{"formula": "the aqueous cleavage of the Si-Si bond of Si(SiH3)2F-SiH3 (a cluster model of silicon) by OH⁻", "case": "3 further explicit waters, etchant at 1 mol/L, associative path", "xc": "r2SCAN-D4/SMD//B3LYP-D4", "remark": "this method missed its lab check; rough, as its top isn't a saddle", "Gibbs free energy barrier at 25 °C (largest rise from the reactants or any preceding minimum) [kJ mol⁻¹]": 24.0, "log10(k_Eyring/s⁻¹) per bond at 25 °C with 1 mol/L etchant": 8.6}
{"formula": "InGaZnO₄ (amorphous)", "case": "O atom (bonded to 2 In and 1 Ga; 2.93 Å from the defect) at an O vacancy (charge 0; the missing O was bonded to 2 In and 2 Ga; nearest metals In at 1.6 Å, Ga at 2.0 Å, Ga at 2.4 Å, In at 2.6 Å and Zn at 2.9 Å)", "xc": "HSE06 on r2SCAN geometries", "remark": "such values missed their lab check; a learned potential made the glass", "NQCC C_Q for ¹⁷O [MHz]": 4.30}
{"formula": "bare AlN(10-10)", "case": "O atom (in OH; bonded to H, and to Al of the surface) of reacted H2O (split into OH (on Al) and H (on N)), coverage 1.08 per nm²", "xc": "r2SCAN+rVV10", "remark": "other products may be lower", "interatomic distance between bonded O and H atoms [Å]": 0.96, "O–Al(surf) bond length [Å]": 1.72, "vertical distance above the highest heavy atom of the adsorbate-free surface [Å]": 1.8}
{"formula": "a free-standing (101) film of 8 cation layers cut from non-polar orthorhombic (Pbcn) HfO2", "case": "indexed on a 4.9 × 5.7 × 5.2 Å cell, with 3 H2O taken up on each face per 41 Å² cell", "xc": "r2SCAN+rVV10", "remark": "not checked against measurements", "cation Bader charge averaged over cation layer 1 on both sides (layer 1 = outermost) [e]": 2.67, "cation Bader charge averaged over cation layer 2 on both sides (layer 1 = outermost) [e]": 2.68, "cation Bader charge averaged over cation layer 3 on both sides (layer 1 = outermost) [e]": 2.67, "cation Bader charge averaged over cation layer 4 on both sides (layer 1 = outermost) [e]": 2.67}
{"formula": "(Sr, Mo)-codoped t-ZrO₂ (P42/nmc) with dopants on 6.25% and 6.25% of cation sites, respectively", "case": "zero pressure, one Zr₂₈Sr₂Mo₂O₆₄ SQS", "xc": "r2SCAN", "remark": "not checked against measurements", "shortest pseudocubic lattice parameter [Å]": 5.125, "pseudocubic lattice parameter bpc, with apc ≤ bpc ≤ cpc [Å]": 5.156, "long-axis lattice parameter of the pseudocubic cell [Å]": 5.245}
{"formula": "H_i close to the Si(001)–Si₂N₂O boundary", "case": "depth of 4.3 Å in amorphous Si₂N₂O from interface 2, 1 N neighbor(s) in charge state +1, 2 Si neighbor(s) in charge state -1", "xc": "HSE06", "remark": "one site in one model; its depth differs with its charge", "M_tot (spin) for charge state -1 [Bohr magnetons]": 0.00, "shortest interatomic distance from the H atom to a bonded neighbour, Si, charge state -1 [Å]": 1.616, "IAO charge of the H atom, charge state -1 [e]": -0.26}
{"formula": "diamond-cubic Ge", "sg": "Fd-3m", "case": "P on Ge's site next to interstitial F, in its lowest form at each charge", "xc": "r2SCAN", "lowest principal value of the force dipole tensor at defect charge q = 0 (positive when it dilates the crystal) [eV]": 1.4, "second-largest principal component of the elastic dipole tensor for charge state 0 (positive if the defect expands the lattice) [eV]": 1.4, "largest principal value of the elastic dipole tensor in charge state 0 (positive for lattice expansion) [eV]": 2.0}
{"formula": "SiO₂ on (110) silicon", "case": "Si dangling bond (backed by three Si, a centre of the Pb family) near the interface, 0.9 Å into the Si from interface 1, total charge 0, reaction: Si• + NH3 → Si-NH2 + H", "xc": "HISS + transition-state theory with a kT/h prefactor", "remark": "one path at one site in one model; the released atom ends up bonded, not free; an end point may not be fully relaxed; more than one step, with one saddle converged; not checked against measurements", "log10 kr (s⁻¹, ZPE-corrected, T = 125 °C)": 4.9, "log10 kr (s⁻¹, ZPE-corrected, T = 400 °C)": 8.4}
{"formula": "amorphous ternary oxide containing indium and gallium in a mole ratio of 1 to 1", "case": "Ga atom (bonded to 4 O; 3.98 Å from the defect) at an O vacancy holding one H (charge +1; as H on metal; the missing O was bonded to 1 In and 2 Ga; nearest metals Ga at 1.7 Å, In at 2.2 Å, Ga at 2.8 Å, In at 3.4 Å and Ga at 3.6 Å)", "xc": "HSE06 on r2SCAN geometries", "remark": "such values missed their lab check; a learned potential made the glass; includes a lasting rearrangement of the glass; the sign means little, as η is near 1", "gallium-71 quadrupolar coupling C_Q [MHz]": -10.6}
{"formula": "hydroxylated α-cristobalite SiO₂(101) (4.9 OH/nm², single silanols)", "case": "etch step (*O)SnF3 + HF(g) + H2O(g) → *OH + H2O(g) + SnF4(g) (HF breaking the last Sn-O back bond, with H2O as the proton's relay; once the site has reacted with 2 HF; Sn in place of the reacting Si atom; the site also has a dative bond to *OH), cell area 1.63 nm²", "xc": "HSE06-D3(BJ)//r2SCAN+rVV10", "remark": "not checked against measurements", "reaction energy from separated reactants to separated products at the most favorable site found [eV]": 0.96}
{"formula": "3C-SiC", "sg": "F-43m", "case": "interstitial Cl, charge +1, no free-carrier scattering, 1e20 defects/cm³", "xc": "r2SCAN + T-matrix and Boltzmann transport", "remark": "this method missed its lab check on dopants that give free carriers; the defect's scattering is probably a little low; may not be converged in the phonon mesh", "κL reduction at 300 K [%]": 52, "defect contribution to the thermal resistivity at 300 K [m K/kW]": 2.2}
{"formula": "T-phase (P4mm) PbTiO₃ (001) layer between two grounded V (001) contacts", "case": "16 cation planes thick, ending in TiO2 below and PbO above, bcc V strained to fit the film, abrupt single-domain model, polarized toward the top interface, planes counted from the interface that the polarization points away from", "xc": "r2SCAN+rVV10", "remark": "not checked against measurements; the electrode is strained by up to 7.9%", "mean QTAIM charge of the cations in cation plane 1 [e]": 2.15, "mean QTAIM charge of the cations in cation plane 2 [e]": 1.42, "mean QTAIM charge of the cations in cation plane 3 [e]": 2.28, "mean QTAIM charge of the cations in cation plane 4 [e]": 1.42, "mean QTAIM charge of the cations in cation plane 5 [e]": 2.28, "mean QTAIM charge of the cations in cation plane 6 [e]": 1.42}
{"formula": "amorphous WO₃ surface bearing 4.1 OH groups per square nanometer, a model of the native oxide on W metal", "case": "reaction [C4H9O3P]H* + MoCl5 → [C4H9O3P]MoCl4* + HCl at a full inhibitor layer of butylphosphonic acid (bound by BuPO3H2 + OH* → PC4H10O3* + H2O; 1.4 per nm²), less one molecule per cell,, surface cell area 1.46 nm²", "xc": "optB88-vdW//r2SCAN+rVV10", "remark": "not checked against measurements; from a constrained structure, not a true saddle; one patch of a glass that a learned potential made; the true top may be higher", "transition-state energy relative to the separated reactants [eV]": -0.41, "ETS − EIS, with the adsorbed state as initial state (IS) [eV]": 0.60}
{"formula": "porous OSG (SiCOH) network of composition Si₂₇C₁₈O₄₅H₅₄ with three Si atoms for every two methyl groups", "case": "reaction Si-CH3 + NH3 → Si-NH2 + CH4 of one molecule with one Si-CH3 bond, one typical bond, r = 1.83 Å, θ(Si–C–X) = 110°/110°/112°, nearest neighbors of attacked Si: 3 O and 1 C, of leaving C: 3 H and 1 Si", "xc": "r2SCAN on r2SCAN+rVV10 geometries", "remark": "barely checked against measurements; the glass is a bond-switching model; probably about 0.2 eV too low, to judge by coupled cluster on molecules", "TS energy (relative to the isolated molecule and bare glass) [eV]": 2.18, "activation barrier ΔE‡ referenced to the molecule's most stable precursor state at the bond [eV]": 2.39}
{"formula": "[Cu(H₂O)₆]²⁺ + S₂O₃²⁻ = [Cu(S₂O₃)(H₂O)₃] + 3 H₂O (aqueous)", "case": "ligand, in any protonation state: thiosulfate", "xc": "PBE0-D3(BJ)/SMD//B3LYP-D4 with 12 explicit outer waters", "remark": "the same calculation in ωB97M-V/SMD missed its lab check; the method's mean absolute error on like measurements is 2.2 log units", "base-10 logarithm of the binding constant K at 25 °C": 12.6}
{"formula": "zinc blende GaP", "sg": "#216", "case": "point defect Sn_Ga, 1E20 defects/cc, defect charge +1, free-carrier scattering off", "xc": "r2SCAN + T-matrix and Boltzmann transport", "remark": "this method missed its lab check on dopants that give free carriers", "average defect scattering rate of 0.5 THz phonons from mass contrast alone [ns⁻¹]": 0.0047, "average defect scattering rate of 1 THz phonons from mass contrast alone [ns⁻¹]": 0.093, "average defect scattering rate of 1.5 THz phonons from mass contrast alone [ns⁻¹]": 0.72, "average defect scattering rate of 2 THz phonons from mass contrast alone [ns⁻¹]": 5.2, "average defect scattering rate of 3 THz phonons from mass contrast alone [ns⁻¹]": 32}